{"formula": "Sn₃Si₂Ge", "sg": "Imm2, #44", "xc": "GFN1-xTB (tight binding)", "Debye temperature from elastic wave velocities [K]": 227.4}